We ran EAM (force field) on rhombohedral CuZr (R-3m) (remark: doubtful: it relaxed to a cell whose proportions differ from the given one's by over 8%) and found that its energy relative to the Cm structure is 36.44 meV/atom.
When Ba2RuVO6 (P4/mmm) (+2% uniaxial strain along [110]) is calculated with DFT (PBE), the mean transverse strain is -0.434 %.